Calculated properties

With r²SCAN, we obtain for substitutional Co on the Sn site in cubic SnBaO3 (space group Pm-3m, #221) (1/8 substitution) a substitutional energy of 3.63 eV.

Calculations on the (11-20) surface of NaMgCuF6 (space group P312) (7.7 Å film) with r²SCAN (remark: doubtful: the run may have ended in a false, metastable or unconverged electronic or spin state) yield an EA of 7.58 eV.

Calculations on substitutional Ga on the Al site in AlNi5 (space group Cmmm, #65) (1/6 substitution) with r²SCAN (remark: doubtful: it includes the strain energy of another functional's geometry) yield a substitutional energy of 0.59 eV.

With r²SCAN, we obtain for a neutral B-on-Pd antisite in MgRh2PdB (space group P4/mmm) (30-atom cell) a DOS near E_F (about ±0.4 eV) of 0.598 states/eV per atom.